DFT results

crystal; symmetry; method; O 2p orbital occupancy per atom; normalized first moment of the occupied O 2p projected density of states about the VBM [eV]
MgGe(SO4)3; R3c; r²SCAN; 4.9; -3.03